First-principles data

According to r2SCAN on HSE06 geometries, a boron substitutional next to a chromium interstitial defect (B(Si)–Cr(i)) in Si (charge +1, spin 2, about Cs symmetry, nucleus: Si with 1 B at 2.09 Å and 3 Si at 2.39 Å, 4.32 Å from the atom with the most spin) (remark: the isotropic part lacks core polarization) has a ²⁹Si Fermi contact term of -6.69 MHz and an anisotropic part b of the silicon-29 hyperfine interaction (where A∥ = a + 2b) of -0.15 MHz.